DFT results

PBEsol run on GaO5SrTa in C2/c, #15 finished: aggregate shear-wave velocity VS = 2.786 km/s, Debye temperature (elastic) = 388.7 K
PBEsol run on BaSiTe3 in P-1, #2 finished: aggregate shear-wave velocity VS = 1.344 km/s, Debye temperature (elastic) = 136.4 K
PBEsol run on LaTe4Tl2Y in P2/m, #10 finished: aggregate shear-wave velocity VS = 1.684 km/s, Debye temperature (elastic) = 171.2 K
r2SCAN run on InGaAlN3 in Cm finished: aggregate shear-wave velocity VS = 4.074 km/s, Debye temperature (elastic) = 585.2 K
HSE06 run on LaCuSb in P-6m2 finished: aggregate shear-wave velocity VS = 2.673 km/s, Debye temperature (elastic) = 301.6 K
PET-MAD-S 1.6 (machine-learned potential) run on Ta3NbAs4P4 in P1 finished: aggregate shear-wave velocity VS = 3.157 km/s, Debye temperature (elastic) = 404.6 K
r2SCAN run on GdPt5Al2 in I4/mmm finished: aggregate shear-wave velocity VS = 2.104 km/s, Debye temperature (elastic) = 279.4 K
PBEsol run on BiCsSSe in Cm, #8 finished: aggregate shear-wave velocity VS = 1.760 km/s, Debye temperature (elastic) = 185.1 K, orientationally averaged effective hole mass (harmonic average) = 1.321 m0
PBEsol run on Ca3GeO8Sr3 in C2/m, #12 finished: aggregate shear-wave velocity VS = 3.819 km/s, Debye temperature (elastic) = 510.3 K
rev-vdW-DF2 run on Br2Cd2Cl4CsK in I4/mmm, #139 finished: aggregate shear-wave velocity VS = 1.972 km/s, Debye temperature (elastic) = 209.9 K
PBEsol run on Ag3NbS2Te2 in Cmm2, #35 finished: aggregate shear-wave velocity VS = 1.613 km/s, Debye temperature (elastic) = 175.7 K
PBEsol run on cotunnite-type H2Mg finished: aggregate shear-wave velocity VS = 4.303 km/s, Debye temperature (elastic) = 711.5 K
PBEsol run on Al2C2La5Ti in I4/mmm, #139 finished: aggregate shear-wave velocity VS = 2.699 km/s, Debye temperature (elastic) = 307.2 K
PET-OMat-S (machine-learned potential) run on Au2BrCs6I3 in C2, #5 finished: aggregate shear-wave velocity VS = 1.014 km/s, Debye temperature (elastic) = 87.90 K
PBEsol run on BaS4Sr3 in Cmmm, #65 finished: aggregate shear-wave velocity VS = 2.849 km/s, Debye temperature (elastic) = 310.1 K
PBEsol run on NbO4Y in P2/c, #13 finished: aggregate shear-wave velocity VS = 3.505 km/s, Debye temperature (elastic) = 509.5 K